DFT results

At the DFT-r2SCAN level, Ba2RuTaO6 in P4/mmm ((001) in-plane biaxial strain of +3.6%) shows a DOS near EF (about ±0.2 eV) of 0.245 states/eV per atom, an electron spin polarization in an energy window around EF of -75.98 % and a highest spin moment of any atom of 0.880 μ_B.
According to optB88-vdW, cubic Mg2Ge has a Hill shear modulus of 44.12 GPa, a modulus of elasticity (Hill average) of 102.7 GPa, a second-order elastic constant C11 of 111.3 GPa, a second-order elastic constant C12 of 20.81 GPa and a second-order elastic constant C44 of 43.40 GPa. Measurements on Mg2Ge (Fm-3m) find a shear modulus of 46.8 GPa (Voigt average from measured stiffnesses), a C11 of 118 GPa (single crystal, 298 K, adiabatic), a C12 of 23 GPa and a C44 of 46.5 GPa.